Relaxed structures from a DFT study of the reaction Al(CH3CH(CH2)CH3)3* → Al(CH3CH(CH2)CH3)2* + CH3CH(CH2)CH3* on Al-terminated RuAl(100) precovered with 1.9 CH3CH(CH2)CH3 per nm²

They can include metastable forms and reference structures, such as a clean host or a free molecule. Learned potentials proposed many of the starting structures, and made any amorphous part.

A slab (Al72C12H27Ru54), relaxed in rev-vdW-DF2 with the first 72 atoms held:
165
Lattice="12.6974 0 0 0 12.6974 0 0 0 30" pbc="T T F"
Al 0 0 6
Al 4.233 0 6
Al 8.465 0 6
Al 2.116 2.116 6
Al 6.349 2.116 6
Al 10.581 2.116 6
Al 0 4.233 6
Al 4.233 4.233 6
Al 8.465 4.233 6
Al 2.116 6.349 6
Al 6.349 6.349 6
Al 10.581 6.349 6
Al 0 8.465 6
Al 4.233 8.465 6
Al 8.465 8.465 6
Al 2.116 10.581 6
Al 6.349 10.581 6
Al 10.581 10.581 6
Ru 2.116 0 7.496
Ru 6.349 0 7.496
Ru 10.581 0 7.496
Ru 0 2.116 7.496
Ru 4.233 2.116 7.496
Ru 8.465 2.116 7.496
Ru 2.116 4.233 7.496
Ru 6.349 4.233 7.496
Ru 10.581 4.233 7.496
Ru 0 6.349 7.496
Ru 4.233 6.349 7.496
Ru 8.465 6.349 7.496
Ru 2.116 8.465 7.496
Ru 6.349 8.465 7.496
Ru 10.581 8.465 7.496
Ru 0 10.581 7.496
Ru 4.233 10.581 7.496
Ru 8.465 10.581 7.496
Al 0 0 8.993
Al 4.233 0 8.993
Al 8.465 0 8.993
Al 2.116 2.116 8.993
Al 6.349 2.116 8.993
Al 10.581 2.116 8.993
Al 0 4.233 8.993
Al 4.233 4.233 8.993
Al 8.465 4.233 8.993
Al 2.116 6.349 8.993
Al 6.349 6.349 8.993
Al 10.581 6.349 8.993
Al 0 8.465 8.993
Al 4.233 8.465 8.993
Al 8.465 8.465 8.993
Al 2.116 10.581 8.993
Al 6.349 10.581 8.993
Al 10.581 10.581 8.993
Ru 2.116 0 10.489
Ru 6.349 0 10.489
Ru 10.581 0 10.489
Ru 0 2.116 10.489
Ru 4.233 2.116 10.489
Ru 8.465 2.116 10.489
Ru 2.116 4.233 10.489
Ru 6.349 4.233 10.489
Ru 10.581 4.233 10.489
Ru 0 6.349 10.489
Ru 4.233 6.349 10.489
Ru 8.465 6.349 10.489
Ru 2.116 8.465 10.489
Ru 6.349 8.465 10.489
Ru 10.581 8.465 10.489
Ru 0 10.581 10.489
Ru 4.233 10.581 10.489
Ru 8.465 10.581 10.489
Al 0.002 0.002 11.972
Al 4.226 0 11.957
Al 2.114 2.12 11.959
Al 6.353 2.113 11.952
Al 10.579 2.112 11.953
Al 0.004 4.23 11.958
Al 4.23 4.234 11.951
Al 8.464 4.241 11.958
Al 2.115 6.351 11.974
Al 6.347 6.351 11.96
Al 10.587 6.352 11.961
Al 4.235 8.463 11.958
Al 8.463 8.463 11.973
Al 12.693 8.469 11.968
Al 2.114 10.574 11.962
Al 6.352 10.582 11.954
Al 10.58 10.583 11.957
Al 8.47 12.691 11.967
Ru 6.348 0.001 13.536
Ru 10.608 0.003 13.528
Ru 4.236 2.115 13.514
Ru 8.465 2.118 13.539
Ru 12.695 2.09 13.524
Ru 6.35 4.23 13.516
Ru 10.58 4.232 13.505
Ru 2.118 4.262 13.529
Ru 0.03 6.349 13.538
Ru 4.207 6.346 13.52
Ru 8.466 6.378 13.549
Ru 2.116 8.436 13.541
Ru 6.374 8.465 13.525
Ru 10.55 8.467 13.521
Ru 0.001 10.613 13.52
Ru 4.23 10.582 13.51
Ru 8.464 10.551 13.535
Ru 2.092 12.696 13.539
Al 2.114 2.138 14.751
Al 6.346 2.116 14.777
Al 10.589 2.116 14.769
Al 0.002 4.21 14.755
Al 4.231 4.237 14.762
Al 8.468 4.26 14.766
Al 6.324 6.354 14.759
Al 10.606 6.353 14.758
Al 4.252 8.461 14.753
Al 12.676 8.488 14.753
Al 2.11 10.559 14.777
Al 6.346 10.573 14.764
Al 10.584 10.583 14.761
Al 4.206 12.692 14.768
Al 8.49 12.67 14.761
Al 0.003 0.002 15.067
Al 2.129 6.352 15.084
Al 8.451 8.466 15.088
C 0.211 0.089 17.082
C 2.042 6.236 17.105
H 3.963 8.235 17.102
C 8.538 8.348 17.111
H 6.563 10.318 17.075
H 1.385 10.955 17.082
H 0.924 0.922 17.245
H 1.094 5.695 17.306
H 9.513 7.856 17.315
H 11.658 10.339 17.285
H 1.457 8.299 17.404
H 2.842 5.561 17.474
H 7.774 7.619 17.454
H 9.044 10.416 17.511
H 11.963 0.416 17.559
C 0.724 11.529 17.792
C 2.058 7.527 17.937
C 8.438 9.61 17.981
C 3.476 8.079 18.087
C 6.998 10.114 18.076
C 12.267 10.604 18.169
H 6.348 9.355 18.544
H 4.115 7.367 18.637
H 3.496 9.047 18.612
H 12.614 9.667 18.628
H 6.92 11.048 18.655
H 2.462 12.455 18.731
H 11.598 11.11 18.885
C 1.593 11.841 19.014
H 0.382 7.007 19.236
C 1.431 7.333 19.323
H 10.035 9.039 19.356
C 8.991 9.383 19.393
H 1.965 10.921 19.497
H 1.012 12.406 19.76
H 1.976 6.556 19.883
H 1.453 8.259 19.921
H 8.402 8.608 19.912
H 8.954 10.302 20.002
